Calculations on Sc$_{7}$TaPt$_{2}$Pd$_{4}$Zn$_{2}$ in Cm, monoclinic (mid pair) with r2SCAN meta-GGA yield a minimum Ta–Ta separation of 4.597 Å.

With r2SCAN meta-GGA, we obtain for Sc$_{7}$TaAg$_{4}$Zn$_{4}$ in C2/m, monoclinic (large pair separation) a minimum Ta–Ta separation of 4.462 Å.